Computed values

According to r²SCAN, Ba3Ti3O6(BO3)2 (P31m, No. 157) has a magnetization M of 0.0 Bohr magnetons per atom.
According to r²SCAN, Ba2Bi (I4/mmm, No. 139) has a calculated bandgap of the F-filled structure of 1.27 eV.